Formula, Space group, Case, Method, Remark, Formation energy [eV]
Ta₄C₃, "R3m, No. 160", "neutral vacancy on the Ta sublattice (V_{Ta}) (site 1 of 4), 28-atom cell, C-rich", DFT (PBE), -, 3.47
MnGa₄, "Im3̄m, No. 229", "neutral Ga self-interstitial (Gaᵢ), 30-atom cell, Mn-rich", SCAN, doubtful: it includes the strain energy of another functional's geometry, 1.02
RuNiAl2, P4/mmm, "neutral Al-on-Ru antisite, 32-atom cell, from the pure elements", DFT (PBE), -, 1.40
Hf2SnSiO8, I-4m2, "neutral Sn-on-Hf antisite (8-fold site), 24-atom cell, from the pure elements", DFT (PBE), doubtful, 6.59
ordered Ge₀.₂Si₀.₈, "Cm, No. 8", "neutral vacancy on the Si sublattice (V_{Si}) (site 7 of 8), 30-atom cell, Si-rich", MACE-MPA-0 (machine-learned potential), -, 2.62
BaCdAlSi₂, "P3m1, No. 156", "neutral vacancy on the Al sublattice (V_{Al}), 30-atom cell, from the pure elements", SevenNet-l3i5 (machine-learned potential), -, 0.45
TiSnS₃Se, "P3m1, No. 156", "neutral vacancy on the S sublattice (V_{S}) (site 2 of 3), 24-atom cell, from the pure elements", PBE+D3(BJ), -, 3.01
Co₄NiAl₅, "P4/m, No. 83", "neutral vacancy on the Co sublattice (V_{Co}), 30-atom cell, from the pure elements", SevenNet-l3i5 (machine-learned potential), -, 0.90